Calculated properties

| crystal | space group | system | functional | remark | result |
|---|---|---|---|---|---|
| wurtzite AlN | - | substitutional Br on the N site, chemical potentials referenced to the elemental phases | r2SCAN with HSE06 band edges | not converged with the cell's size; not checked against measurements | defect formation enthalpy with the Fermi energy at midgap 5.32 eV; energetically most favorable charge state, Fermi level halfway between VBM and CBM 2 e |
| orthorhombic C1 N4 Si2 | Aea2 | substitutional B on the Si site, chemical potentials referenced to the elemental phases | rev-vdW-DF2 with HSE06 band edges | not checked against measurements | defect formation enthalpy with the Fermi energy at midgap 0.98 eV; energetically most favorable charge state, Fermi level halfway between VBM and CBM -1 e |
| alpha-Si3N4 | - | As interstitial defect, dopant-favourable growth limit, μ_As − μ_As(elemental) = 0 eV | r2SCAN with HSE06 band edges | a lower state may be missing; not checked against measurements | defect formation enthalpy with the Fermi energy at midgap 5.73 eV |
| α-GeTe | - | substitutional Y on the Ge site, chemical potentials referenced to the elemental phases | r2SCAN+rVV10 with HSE06 band edges | not checked against measurements | defect formation enthalpy with the Fermi energy at midgap -3.04 eV; energetically most favorable charge state, Fermi level halfway between VBM and CBM 1 e |
| zinc-blende CdS | F-43m | Ta interstitial defect, chemical potentials referenced to the elemental phases | HSE06 | a lower state may be missing; a hybrid suits this metal reservoir poorly; not checked against measurements | defect formation enthalpy with the Fermi energy at midgap 2.37 eV; energetically most favorable charge state, Fermi level halfway between VBM and CBM 4 e; formation energy at the VBM for charge state +4 -1.85 eV; formation energy at the VBM for charge state +2 0.56 eV; formation energy at the VBM for charge state +1 2.41 eV |
| zinc-blende GaSb | F-43m | Co on Ga's site, with the pure elements as reservoirs | r2SCAN+rVV10 with HSE06 band edges | an unsure finite-size correction; not checked against measurements | defect formation enthalpy with the Fermi energy at midgap 1.26 eV; energetically most favorable charge state, Fermi level halfway between VBM and CBM -1 e |
| 4H-SiC | - | substitutional Bi on the Si site, at the 2b position with 4 carbon neighbors averaging 1.89 Å away, atoms exchanged with the elements in their pure form | r2SCAN with HSE06 band edges | a lower state may be missing; not converged with the cell's size; not checked against measurements | defect formation enthalpy with the Fermi energy at midgap 5.54 eV; energetically most favorable charge state, Fermi level halfway between VBM and CBM 1 e |
| monoclinic As2Se3 | P21/c | Ge on Se's site, on the 4e site with 2 As neighbours at a mean 2.43 Å, with the pure elements as reservoirs | rev-vdW-DF2 with HSE06 band edges | not checked against measurements | defect formation enthalpy with the Fermi energy at midgap 1.36 eV; energetically most favorable charge state, Fermi level halfway between VBM and CBM 0.00 e |
| In4AsP3 | P-43m | interstitial C, an ordered alloy, with the pure elements as reservoirs | r2SCAN+rVV10 with HSE06 band edges | a lower state may be missing; not checked against measurements | defect formation enthalpy with the Fermi energy at midgap 4.31 eV; energetically most favorable charge state, Fermi level halfway between VBM and CBM 0.00 e |
| 2H-MoTe2 | P63/mmc | W on Mo's site, with the pure elements as reservoirs | rev-vdW-DF2 with HSE06 band edges | not checked against measurements | defect formation enthalpy with the Fermi energy at midgap 0.60 eV; energetically most favorable charge state, Fermi level halfway between VBM and CBM 0.00 e |
| cubic C | Fd-3m | Fe interstitial defect, chemical potentials referenced to the elemental phases | rev-vdW-DF2 with HSE06 band edges | a lower state may be missing; not checked against measurements | defect formation enthalpy with the Fermi energy at midgap 14.50 eV; energetically most favorable charge state, Fermi level halfway between VBM and CBM 0.00 e |
| paratellurite (TeO2) | - | substitutional Y on the Te site, chemical potentials referenced to the elemental phases | rev-vdW-DF2 with HSE06 band edges | not converged with the cell's size; not checked against measurements | defect formation enthalpy with the Fermi energy at midgap -6.74 eV; energetically most favorable charge state, Fermi level halfway between VBM and CBM -1 e |
| rutile SnO2 | P42/mnm | interstitial K, with the pure elements as reservoirs | r2SCAN with HSE06 band edges | a lower state may be missing; not checked against measurements | defect formation enthalpy with the Fermi energy at midgap 2.92 eV; energetically most favorable charge state, Fermi level halfway between VBM and CBM 1 e |
| zinc-blende GeSi | F-43m | C on Ge's site, with the pure elements as reservoirs | HSE06 | not checked against measurements | defect formation enthalpy with the Fermi energy at midgap 1.83 eV; energetically most favorable charge state, Fermi level halfway between VBM and CBM 0.00 e; formation energy at the VBM for charge state 0 1.83 eV |
| hexagonal BN | - | Mo interstitial defect, chemical potentials referenced to the elemental phases | r2SCAN+rVV10 with HSE06 band edges | a lower state may be missing; not checked against measurements | defect formation enthalpy with the Fermi energy at midgap 5.01 eV; energetically most favorable charge state, Fermi level halfway between VBM and CBM 0.00 e |
| yttrium aluminum garnet (Y3Al5O12) | - | substitutional C on the Al site, at the 24d position, 4 × O at ⟨d⟩ = 1.77 Å, all Δμ = 0 relative to the elements | HSE06 | not checked against measurements | defect formation enthalpy with the Fermi energy at midgap 6.12 eV; energetically most favorable charge state, Fermi level halfway between VBM and CBM 1 e; formation energy at the VBM for charge state +1 2.97 eV; formation energy at the VBM for charge state -1 13.15 eV |
| ferroelectric LiTaO3 | R3c | interstitial C, with the pure elements as reservoirs | HSE06 | a lower state may be missing; not checked against measurements | defect formation enthalpy with the Fermi energy at midgap 0.94 eV; energetically most favorable charge state, Fermi level halfway between VBM and CBM 4 e; formation energy at the VBM for charge state +4 -10.04 eV; formation energy at the VBM for charge state +2 -2.33 eV; formation energy at the VBM for charge state 0 5.49 eV; formation energy at the VBM for charge state -1 9.80 eV |
| t-HfO2 | - | substitutional Na on the Hf site, chemical potentials referenced to the elemental phases | HSE06 | a hybrid suits this metal reservoir poorly; not checked against measurements | defect formation enthalpy with the Fermi energy at midgap 5.97 eV; energetically most favorable charge state, Fermi level halfway between VBM and CBM -3 e; formation energy at the VBM for charge state -1 12.26 eV; formation energy at the VBM for charge state -3 15.45 eV |
| monoclinic ordered In0.125Al0.875N | Cm | substitutional Ti on the In site, ordered alloy, chemical potentials referenced to the elemental phases | HSE06 | a hybrid suits this metal reservoir poorly; not checked against measurements | defect formation enthalpy with the Fermi energy at midgap -3.92 eV; energetically most favorable charge state, Fermi level halfway between VBM and CBM 1 e; formation energy at the VBM for charge state +1 -6.20 eV; formation energy at the VBM for charge state 0 -2.63 eV |
| GeSi3 | P-4m2 | Sb on Ge's site, an ordered alloy, with the pure elements as reservoirs | HSE06 | not checked against measurements | defect formation enthalpy with the Fermi energy at midgap 0.61 eV; energetically most favorable charge state, Fermi level halfway between VBM and CBM 1 e; formation energy at the VBM for charge state +1 0.15 eV |
| In3AlAs4 | P-43m | Y on In's site, an ordered alloy, with the pure elements as reservoirs | rev-vdW-DF2 with HSE06 band edges | not checked against measurements | defect formation enthalpy with the Fermi energy at midgap -1.00 eV; energetically most favorable charge state, Fermi level halfway between VBM and CBM 0.00 e |
| ferroelectric LiNbO3 | R3c | Cu on Li's site, with the pure elements as reservoirs | rev-vdW-DF2 with HSE06 band edges | not checked against measurements | defect formation enthalpy with the Fermi energy at midgap 3.33 eV; energetically most favorable charge state, Fermi level halfway between VBM and CBM 1 e |
| cubic BAs | - | substitutional H on the As site, chemical potentials referenced to the elemental phases | HSE06 | not checked against measurements | defect formation enthalpy with the Fermi energy at midgap 4.82 eV; energetically most favorable charge state, Fermi level halfway between VBM and CBM 0.00 e; formation energy at the VBM for charge state +1 4.39 eV; formation energy at the VBM for charge state 0 4.82 eV; formation energy at the VBM for charge state -1 5.85 eV |
| hexagonal La2O3 | P-3m1 | Cl on O's site, on the 1a site with 6 La + 6 O neighbours at a mean 2.94 Å, with the pure elements as reservoirs | HSE06 | a lower state may be missing; not checked against measurements | defect formation enthalpy with the Fermi energy at midgap 1.13 eV; energetically most favorable charge state, Fermi level halfway between VBM and CBM 1 e; formation energy at the VBM for charge state +1 -1.51 eV |
| 1T-HfS2 | P-3m1 | Zn interstitial defect, chemical potentials referenced to the elemental phases | r2SCAN+rVV10 with HSE06 band edges | a lower state may be missing; not checked against measurements | defect formation enthalpy with the Fermi energy at midgap -0.71 eV; energetically most favorable charge state, Fermi level halfway between VBM and CBM 2 e |
| C-type Sc2O3 | - | substitutional W on the Sc site, site 8a, first shell 6 × O at 2.12 Å on average, μi = μi(elemental) | r2SCAN with HSE06 band edges | not checked against measurements | defect formation enthalpy with the Fermi energy at midgap 4.79 eV; energetically most favorable charge state, Fermi level halfway between VBM and CBM 2 e |
| molybdenite (MoS2) | P6_3/mmc | W interstitial defect, chemical potentials referenced to the elemental phases | r2SCAN+rVV10 with HSE06 band edges | a lower state may be missing; not checked against measurements | defect formation enthalpy with the Fermi energy at midgap 4.96 eV; energetically most favorable charge state, Fermi level halfway between VBM and CBM 1 e |
| rhombohedral Ga1 In1 O4 Zn1 | R3m | substitutional La on the Zn site, chemical potentials referenced to the elemental phases | rev-vdW-DF2 with HSE06 band edges | not checked against measurements | defect formation enthalpy with the Fermi energy at midgap -4.21 eV; energetically most favorable charge state, Fermi level halfway between VBM and CBM 1 e |
| beta-MoSi2 | P6_222 | Ti interstitial defect, chemical potentials referenced to the elemental phases | r2SCAN with HSE06 band edges | an unsure finite-size correction; a lower state may be missing; not checked against measurements | defect formation enthalpy with the Fermi energy at midgap 7.07 eV; energetically most favorable charge state, Fermi level halfway between VBM and CBM 0.00 e |
| tellurantimony (Sb2Te3) | - | substitutional La on the Sb site, chemical potentials referenced to the elemental phases | r2SCAN+rVV10 with HSE06 band edges | an unsure finite-size correction; not checked against measurements | defect formation enthalpy with the Fermi energy at midgap -3.64 eV; energetically most favorable charge state, Fermi level halfway between VBM and CBM 0.00 e |
| HfZrO4 | P-1 | Ga on Hf's site, an ordered alloy, with the pure elements as reservoirs | HSE06 | a hybrid suits this metal reservoir poorly; not checked against measurements | defect formation enthalpy with the Fermi energy at midgap 6.45 eV; energetically most favorable charge state, Fermi level halfway between VBM and CBM -1 e; formation energy at the VBM for charge state -1 9.18 eV |
| diamond cubic Si | - | Ni at a substitutional site, chemical potentials referenced to the elemental phases | r2SCAN with HSE06 band edges | not checked against measurements | defect formation enthalpy with the Fermi energy at midgap 1.80 eV; energetically most favorable charge state, Fermi level halfway between VBM and CBM 0.00 e |